Calculated properties

Compound  Symmetry  Case  Theory  Mean distance from Ti to its 14 nearest neighbours [Å]
TaTiRu2  Pccm  m/n superlattice, m = 2, n = 2  r²SCAN  2.886